Calculated properties

Q: What does r2SCAN+U give for NpCs2Br5Cl (space group #107)?
A: The sizes of spin moments (with spin-orbit coupling, Np) is 2.76 μB.

Q: What does DFT-r2SCAN give for Pt6MnNb (space group #123)?
A: The sizes of spin moments (with spin-orbit coupling, Mn) is 4.23 μB and the net spin moment (with spin-orbit coupling) is 5.02 μB per formula unit.

Task: estimate the DFT-r2SCAN result for PuLa3Rb4O8 (space group #166).
Answer: sizes of spin moments (with spin-orbit coupling, Pu) 4.24 μB and net spin moment (with spin-orbit coupling) 4.85 μB per formula unit

Q: What does r2SCAN+rVV10 give for NpBi2Cs2S6 (space group #12)?
A: The sizes of spin moments (with spin-orbit coupling, Np) is 2.80 μB.

Task: estimate the DFT-r2SCAN result for CoNbHf2 (space group #123).
Answer: sizes of spin moments (with spin-orbit coupling, Co) 1.37 μB and net spin moment (with spin-orbit coupling) 0.84 μB per formula unit

Q: What does DFT-r2SCAN give for Sr3RhCmO6 (space group #167)?
A: The sizes of spin moments (with spin-orbit coupling, Cm) is 6.14 μB.

Q: What does r2SCAN+rVV10 give for UOSeBr (space group #160)?
A: The sizes of spin moments (with spin-orbit coupling, U) is 0.89 μB and the net spin moment (with spin-orbit coupling) is 0.89 μB per formula unit.

Q: What does DFT-r2SCAN give for Ir5NiSc6 (space group #65)?
A: The sizes of spin moments (with spin-orbit coupling, Ni) is 0.32 μB.

Task: estimate the DFT-r2SCAN result for YYbS3 (space group #63).
Answer: sizes of spin moments (with spin-orbit coupling, Yb) 0.63 μB

Task: estimate the r2SCAN+rVV10 result for Pu2CeI6 (space group #12).
Answer: sizes of spin moments (with spin-orbit coupling, Ce) 1.41 μB, sizes of spin moments (with spin-orbit coupling, Pu) 5.26 μB and net spin moment (with spin-orbit coupling) 13.71 μB per formula unit

Task: estimate the DFT-r2SCAN result for PtAgSr3O6 (space group #167).
Answer: sizes of spin moments (with spin-orbit coupling, Ag) 0.00 μB

Q: What does DFT-r2SCAN give for NaOsP2O8 (space group #12)?
A: The sizes of spin moments (with spin-orbit coupling, Os) is 1.24 μB.